Calculated properties

tetragonal (P42/nmc) ZrO2 with La on 6.25% of the cation sites, Ga on 6.25% of the cation sites and compensating vacancies on 3.12% of the O sites, stress-free, one quasi-random Zr28La2Ga2O62 cell by r2SCAN+rVV10 (remark: not checked against measurements; the tetragonal cell is distorted, and is tetragonal only on average) -> average high-frequency dielectric constant ε∞ 4.95
Yb-doped tetragonal (P42/nmc) HfO2 with Yb on 6.25% of cation sites and compensating vacancies on 1.56% of O sites, zero pressure, one Hf30Yb2O63 SQS by DFT-r2SCAN (remark: not checked against measurements; the tetragonal cell is distorted, and is tetragonal only on average) -> average high-frequency dielectric constant ε∞ 4.66
cerium-doped tetragonal-phase HfO2 (P42/nmc), doping level 6.25% of cation sites, epitaxial constraint: polar phase (001), biaxial strain -1%, orientation of lowest energy for this phase, 1 SQS, Hf30Ce2O64 by DFT-PBEsol (remark: not checked against measurements) -> average high-frequency dielectric constant ε∞ 5.37
Al,F-codoped polar orthorhombic ZrO2 (Pca2₁) with Al on 12.5% of cation sites and F on 6.25% of anion sites, zero pressure, one Zr28Al4O60F4 SQS by DFT (LDA) (remark: not checked against measurements; the polar phase is strongly distorted; a more distorted form of the stress-free polar phase is lower) -> average high-frequency dielectric constant ε∞ 5.10
tetragonal (P42/nmc) Hf0.5Zr0.5O2 with Y on 3.12% of the cation sites, Ga on 3.12% of the cation sites and compensating vacancies on 1.56% of the O sites, stress-free, one quasi-random Hf15Zr15YGaO63 cell by r2SCAN+rVV10 (remark: not checked against measurements; the tetragonal cell is distorted, and is tetragonal only on average) -> average high-frequency dielectric constant ε∞ 4.84
t-ZrO2 (space group P42/nmc) co-doped with 12.5% Y and 6.25% Ge on cation sites plus 3.12% compensating V_O per O site, zero pressure, one Zr26Y4Ge2O62 SQS by DFT-HSE06 (remark: not checked against measurements; the tetragonal cell is distorted, and is tetragonal only on average) -> average high-frequency dielectric constant ε∞ 4.52
Al-doped tetragonal (P42/nmc) Hf0.5Zr0.5O2 with Al on 6.25% of cation sites and compensating vacancies on 1.56% of O sites, epitaxial constraint: polar phase (001), biaxial strain -3%, orientation of lowest energy for this phase, 1 SQS, Hf15Zr15Al2O63 by DFT-PBEsol (remark: not checked against measurements; the tetragonal cell is distorted, and is tetragonal only on average) -> average high-frequency dielectric constant ε∞ 5.19
Sc,H-codoped monoclinic HfO2 (P21/c) with Sc on 3.12% of cation sites and H on 1.56% of anion sites, zero pressure, one Hf31ScO63H SQS by r2SCAN+rVV10 (remark: not checked against measurements) -> average high-frequency dielectric constant ε∞ 4.58
polar orthorhombic (Pca21) HfO2 with In on 3.12% of the cation sites and Ta on 3.12% of the cation sites, stress-free, one quasi-random Hf30InTaO64 cell by DFT-HSE06 (remark: not checked against measurements) -> average high-frequency dielectric constant ε∞ 4.44
In-doped monoclinic Hf0.5Zr0.5O2 (P21/c) with In on 18.8% of cation sites and charge-compensating vacancies on 4.69% of O sites, zero pressure, one Hf13Zr13In6O61 SQS by DFT-r2SCAN (remark: not checked against measurements) -> average high-frequency dielectric constant ε∞ 4.54
titanium-doped tetragonal-phase ZrO2 (P42/nmc), doping level 12.5% of cation sites, epitaxial constraint: polar phase (111), biaxial strain +2%, orientation of lowest energy for this phase, 1 SQS, Zr28Ti4O64 by DFT-PBEsol (remark: not checked against measurements; the tetragonal cell is distorted, and is tetragonal only on average) -> average high-frequency dielectric constant ε∞ 5.64
polar orthorhombic (Pca21) HfO2 with Al on 6.25% of the cation sites and F on 3.12% of the anion sites, stress-free, one quasi-random Hf30Al2O62F2 cell by DFT-HSE06 (remark: not checked against measurements) -> average high-frequency dielectric constant ε∞ 4.29
Nd-doped monoclinic HfO2 (P21/c) with Nd on 12.5% of cation sites and charge-compensating vacancies on 3.12% of O sites, zero pressure, one Hf28Nd4O62 SQS by DFT-HSE06 (remark: not checked against measurements) -> average high-frequency dielectric constant ε∞ 4.19
Al-doped tetragonal (P42/nmc) HfO2 with Al on 6.25% of cation sites and compensating vacancies on 1.56% of O sites, epitaxial constraint: polar phase (001), biaxial strain -3%, orientation of lowest energy for this phase, 1 SQS, Hf30Al2O63 by DFT-r2SCAN (remark: not checked against measurements; the tetragonal cell is distorted, and is tetragonal only on average) -> average high-frequency dielectric constant ε∞ 4.60
Ba-doped tetragonal (P42/nmc) Hf0.5Zr0.5O2 with Ba on 3.12% of cation sites and compensating vacancies on 1.56% of O sites, epitaxial constraint: polar phase (111), biaxial strain +2%, orientation of lowest energy for this phase, 1 SQS, Zr16Hf15BaO63 by DFT-PBEsol (remark: not checked against measurements; the tetragonal cell is distorted, and is tetragonal only on average) -> average high-frequency dielectric constant ε∞ 5.30
ferroelectric orthorhombic phase of ZrO2 with 12.5% Ge on cation sites, the dopants in a cluster of adjacent sites, Zr28Ge4O64 cell at its equilibrium lattice parameters by DFT (LDA) (remark: not checked against measurements) -> average high-frequency dielectric constant ε∞ 5.40
monoclinic (P21/c) ZrO2 with Y on 3.12% of the cation sites, Ga on 3.12% of the cation sites and compensating vacancies on 1.56% of the O sites, stress-free, one quasi-random Zr30YGaO63 cell by DFT-HSE06 (remark: not checked against measurements) -> average high-frequency dielectric constant ε∞ 4.44
t-ZrO2 (P42/nmc), pinned to the (101) surface mesh of the polar phase at +2% biaxial strain, own lowest-energy film orientation by DFT (LDA) (remark: not checked against measurements) -> average high-frequency dielectric constant ε∞ 5.55
(In, Ta) co-doped monoclinic ZrO2 (P21/c) with 12.5% In and 12.5% Ta on the cation sites, zero pressure, one Zr24In4Ta4O64 SQS by r2SCAN+rVV10 (remark: not checked against measurements) -> average high-frequency dielectric constant ε∞ 4.92
Sc-doped tetragonal (P42/nmc) Hf0.5Zr0.5O2 with Sc on 6.25% of cation sites and compensating vacancies on 1.56% of O sites, epitaxial constraint: polar phase (111), biaxial strain 0%, orientation of lowest energy for this phase, 1 SQS, Hf15Zr15Sc2O63 by DFT-PBEsol (remark: not checked against measurements) -> average high-frequency dielectric constant ε∞ 5.34
(Sr, Mo) co-doped monoclinic ZrO2 (P21/c) with 3.12% Sr and 3.12% Mo on the cation sites, zero pressure, one Zr30SrMoO64 SQS by DFT (LDA) (remark: not checked against measurements) -> average high-frequency dielectric constant ε∞ 5.44
polar Pca2₁ phase of Hf0.5Zr0.5O2 with 3.12 cat.% Ga and 3.12 cat.% Ta, zero pressure, one Hf15Zr15GaTaO64 SQS by DFT (LDA) (remark: not checked against measurements) -> average high-frequency dielectric constant ε∞ 5.35
Gd,F-codoped monoclinic HfO2 (P21/c) with Gd on 3.12% of cation sites and F on 1.56% of anion sites, zero pressure, one Hf31GdO63F SQS by r2SCAN+rVV10 (remark: not checked against measurements) -> average high-frequency dielectric constant ε∞ 4.54
Be-doped tetragonal (P42/nmc) ZrO2 with Be on 3.12% of cation sites and compensating vacancies on 1.56% of O sites, epitaxial constraint: polar phase (111), biaxial strain 0%, orientation of lowest energy for this phase, 1 SQS, Zr31BeO63 by DFT (LDA) (remark: not checked against measurements) -> average high-frequency dielectric constant ε∞ 5.47
tetragonal (P42/nmc) HfO2 doped with Si on 6.25% of the cation sites, plus uncompensated vacancies on 1.56% of the O sites, zero pressure, one Hf30Si2O63 SQS by DFT-r2SCAN (remark: not checked against measurements; the tetragonal cell is distorted, and is tetragonal only on average) -> average high-frequency dielectric constant ε∞ 4.78
tetragonal P42/nmc HfO2 with Si and Sn substituting 3.12% and 3.12% of the cations, respectively, zero pressure, one Hf30SiSnO64 SQS by DFT-PBEsol (remark: not checked against measurements; the tetragonal cell is distorted, and is tetragonal only on average) -> average high-frequency dielectric constant ε∞ 5.08
monoclinic (P21/c) Hf0.5Zr0.5O2 with Gd on 12.5% of the cation sites and compensating vacancies on 3.12% of the O sites, stress-free, one quasi-random Hf14Zr14Gd4O62 cell by DFT-HSE06 (remark: not checked against measurements) -> average high-frequency dielectric constant ε∞ 4.28
Yb-doped monoclinic HfO2 (P21/c) with Yb on 18.8% of cation sites and charge-compensating vacancies on 4.69% of O sites, zero pressure, one Hf26Yb6O61 SQS by DFT (LDA) (remark: not checked against measurements) -> average high-frequency dielectric constant ε∞ 4.77
Gd-doped tetragonal (P42/nmc) Hf0.5Zr0.5O2 with Gd on 6.25% of cation sites and compensating vacancies on 1.56% of O sites, epitaxial constraint: polar phase (001), biaxial strain 0%, orientation of lowest energy for this phase, 1 SQS, Hf15Zr15Gd2O63 by DFT-r2SCAN (remark: not checked against measurements; the tetragonal cell is distorted, and is tetragonal only on average) -> average high-frequency dielectric constant ε∞ 4.80
12.5 cat.% Si-doped tetragonal HfO2 (P42/nmc), dopants filling adjacent cation planes in turn normal to the polar-phase b axis, Hf28Si4O64 cell at its equilibrium lattice parameters by DFT-r2SCAN (remark: not checked against measurements) -> average high-frequency dielectric constant ε∞ 4.59
Er-doped tetragonal (P42/nmc) ZrO2 with Er on 6.25% of cation sites and compensating vacancies on 1.56% of O sites, epitaxial constraint: polar phase (001), biaxial strain -2%, orientation of lowest energy for this phase, 1 SQS, Zr30Er2O63 by DFT (LDA) (remark: not checked against measurements) -> average high-frequency dielectric constant ε∞ 5.52
Mg-doped monoclinic HfO2 (P21/c) with Mg on 6.25% of cation sites and charge-compensating vacancies on 3.12% of O sites, zero pressure, one Hf30Mg2O62 SQS by DFT (LDA) (remark: not checked against measurements) -> average high-frequency dielectric constant ε∞ 4.83